First-principles data

r²SCAN predicts that Ca₄Ag₁₆BiSb₃ (No. 215) has a D(E) averaged from about 0.4 eV below to about 0.4 eV above E_F of 0.346 states/eV per atom and a ΔE_mix vs. F4̄3m CaAg₄Bi and F4̄3m CaAg₄Sb of -0.850 meV per atom.